crystal	symmetry	case	method	remark	result
magnesium yttrium selenide MgY2Se4	Ama2, #40	-	PBEsol	doubtful	average volume per atom 31.8 Å³/atom
beta-silicon carbide	-	-	WC	-	ΔE relative to P63mc 0.30 meV/atom
C13H16Ru	P-1, #2	at 2 gigapascals	HSE06+D3(BJ)	-	calculated direct gap E_g,dir 4.342 eV
C4H12F4O2Se2Sn2	P-1, #2	uniaxial strain ∥ [100]: +2.4%	r2SCAN+D3(BJ)	-	calculated E_g 4.02 eV
GaAl7P2As6	Pm, #6	biaxial ε_∥ = +1%, (100) plane	TASK	-	electron effective mass m* 0.37 m0
magnesium lanthanum tantalum oxide Mg2LaTaO6	R3, #146	-	PBEsol	-	formation energy -3.06 eV per atom
intermetallic TiZr2Rh4Zn	R-3m, #166	-	PBEsol	-	near-Fermi-level density of states (DOS, window half-width ≈ 0.2 eV) 0.944 states/eV per atom
AgPbSBr	P4/nmm, #129	-	rVV10	-	near-Fermi-level density of states (DOS, window half-width ≈ 0.2 eV) 0.184 states/eV per atom